Simulation summary

* Bi2O(SeO3)Se (C2/m): r2SCAN+rVV10 density ρ 7.04 g/cm3, energy above the convex hull of competing phases 135 meV/atom, energy of cohesion 3.67 eV atom⁻¹
* VInO3 (P2/c): r2SCAN+U density ρ 6.20 g/cm3, energy above the convex hull of competing phases 50 meV/atom
* Ag2CuO(SeO3) (P-1): r2SCAN+rVV10 density ρ 6.44 g/cm3, energy above the convex hull of competing phases 123 meV/atom, energy of cohesion 3.59 eV atom⁻¹, total DOS at the Fermi energy 0.15 per eV per atom
* CaTiAs2 (R-3m): DFT (r2SCAN) density ρ 4.66 g/cm3, energy of cohesion 4.31 eV atom⁻¹, total DOS at the Fermi energy 0.202 per eV per atom
* V2OCl4 (P42/m): r2SCAN+U+rVV10 density ρ 3.08 g/cm3, energy above the convex hull of competing phases 38 meV/atom
* Sn2OS3 (P2_1/m): r2SCAN+rVV10 density ρ 4.57 g/cm3, energy above the convex hull of competing phases 93 meV/atom, energy of cohesion 3.96 eV atom⁻¹
* BaZr(BO3)2 (P21/m): DFT (r2SCAN) density ρ 4.73 g/cm3, energy above the convex hull of competing phases 44 meV/atom, energy of cohesion 6.85 eV atom⁻¹
* Au5Pt4P (Cmmm): DFT (r2SCAN) density ρ 18.18 g/cm3, total DOS at the Fermi energy 0.33 per eV per atom
* CrRu3Si4 (P21): DFT (r2SCAN) density ρ 7.53 g/cm3, energy of cohesion 5.68 eV atom⁻¹, total DOS at the Fermi energy 0.347 per eV per atom
* ZnSr4O5 (Pca2_1): DFT (r2SCAN) density ρ 5.08 g/cm3, energy above the convex hull of competing phases 26 meV/atom, energy of cohesion 4.97 eV atom⁻¹
* NbAgSrO4 (Pc): DFT (r2SCAN) density ρ 5.70 g/cm3, energy above the convex hull of competing phases 25 meV/atom, energy of cohesion 5.73 eV atom⁻¹
* V7O12 (R3c): r2SCAN+U density ρ 4.57 g/cm3, energy above the convex hull of competing phases 63 meV/atom